AgPtCu4 in F-43m; DFT-PBEsol; lowest optical phonon at the zone centre (negative if imaginary) 69.50 cm⁻¹; electron-phonon coupling constant λ 0.274; electrons' mean free path at 300 K 12.80 nm